{"formula": "tetragonal calcium hydride iodide", "sg": "P4/nmm", "xc": "r²SCAN+rVV10", "C11 [GPa]": 78.6, "C12 [GPa]": 10.6, "C13 [GPa]": 13.0, "C33 [GPa]": 23.7, "C44 [GPa]": 12.9, "C66 [GPa]": 22.5}
{"formula": "tetragonal Zr2Ru5SiB2", "sg": "P4/mbm", "xc": "r2SCAN meta-GGA", "interband ε2 at 0.5 eV": 35, "interband ε2 at 0.75 eV": 24, "interband ε2 at 1 eV": 20, "interband ε2 at 1.25 eV": 12, "interband ε2 at 1.5 eV": 14, "interband ε2 at 2 eV": 21}
{"formula": "orthorhombic Ca3PdGa2", "sg": "Pnma", "xc": "r2SCAN meta-GGA", "Ca-3d N(EF) per eV per Ca atom": 0.40, "Pd-4d N(EF) per eV per Pd atom": 0.21, "Ga-4s N(EF) per eV per Ga atom": 0.029, "Ga-4p N(EF) per eV per Ga atom": 1.03}
{"formula": "hexagonal HfNi5", "sg": "P6/mmm", "xc": "r2SCAN meta-GGA", "avg. Bader charge (Hf) [e]": 1.81, "avg. Bader charge (Ni) [e]": -0.36}
{"formula": "monoclinic Na4LiReO6", "sg": "C2/m", "xc": "r2SCAN meta-GGA", "formation energy relative to the convex hull [meV/atom]": 14, "cohesive energy Ec [eV/atom]": 4.48, "ρ [g/cm³]": 4.67, "heat of formation with spin-orbit effects included [eV/atom]": -1.938}
{"formula": "orthorhombic Sr6In2Ga", "sg": "Fmmm", "xc": "r2SCAN meta-GGA", "volume-normalised absorption cross-section of a small spherical particle in water over 400–700 nm [μm²/μm³]": 48, "volume-normalised absorption cross-section of a small spherical particle in water over 700–1350 nm [μm²/μm³]": 6.9}
{"formula": "Ag4GaTe5", "sg": "I4/m", "xc": "r²SCAN+rVV10", "real part of the dielectric constant at a wavelength of 633 nm": -1.1, "imaginary part of the dielectric constant at a wavelength of 633 nm": 7.2}
{"formula": "tetragonal Sr2PdPt4Si3", "sg": "P-4m2", "xc": "r2SCAN meta-GGA", "reflectance at 450 nm [%]": 52, "reflectance at 550 nm [%]": 52, "reflectance at 633 nm [%]": 55, "reflectance at 650 nm [%]": 56}
{"formula": "monoclinic KSb(SO4)2", "sg": "P2_1/c", "xc": "r2SCAN meta-GGA", "hole effective mass at 13° from [101] [m_0]": 20, "mh* (∥ b) [m_0]": 23, "hole effective mass at 24° from [10−1] [m_0]": 33}
{"formula": "Y6Ir5Pd", "sg": "Immm", "xc": "r2SCAN meta-GGA", "Y-4d N(EF) per eV per Y atom": 0.24, "Ir-5d N(EF) per eV per Ir atom": 0.35, "Pd-4d N(EF) per eV per Pd atom": 0.20}
{"formula": "Ti7Cr6", "sg": "C2/m", "xc": "r2SCAN meta-GGA", "Fermi-level density of states [per eV per atom]": 0.82}
{"formula": "tetragonal Pr6Fe13Tl", "sg": "I4/mcm", "xc": "r2SCAN meta-GGA", "local magnetic moment on Tl excluding 4f moments [μB]": 0.09}
{"formula": "orthorhombic LaNiZnGa2", "sg": "Imm2", "xc": "r2SCAN meta-GGA", "remark": "metallic, and in good metals electrons carry most of the heat", "Pugh's ductility index (B/G)": 2.25, "speed of longitudinal sound waves [km/s]": 4.47, "speed of sound (transverse waves) [km/s]": 2.36, "Debye sound velocity vD [km/s]": 2.64, "TD [K]": 296, "minimum lattice thermal conductivity κ_min [W/(m·K)]": 0.73}
{"formula": "trigonal silver hexacyanocobaltate", "sg": "P-31m", "xc": "HSE06 hybrid DFT", "calculated bandgap [eV]": 4.86}
{"formula": "rhombohedral ABBF", "sg": "R3", "xc": "r²SCAN+rVV10", "Pugh's ductility index (B/G)": 1.43, "speed of longitudinal sound waves [km/s]": 7.42, "speed of sound (transverse waves) [km/s]": 4.46, "Debye sound velocity vD [km/s]": 4.93, "TD [K]": 727, "minimum lattice thermal conductivity κ_min [W/(m·K)]": 2.2}
{"formula": "monoclinic Ca2CuGe", "sg": "P2_1/m", "xc": "r2SCAN meta-GGA", "logarithmic derivative of the magnetic moment with respect to volume": 9.59, "bulk modulus −V(∂P/∂V) [GPa]": 40.8}